{"compound": "Na4ScNp3S8", "space_group": "R-3m", "method": "r2SCAN", "net moment [μB per atom]": 0.8}
{"compound": "MnAu4Zn7", "space_group": "P-1", "method": "r2SCAN", "net moment [μB per atom]": 0.0}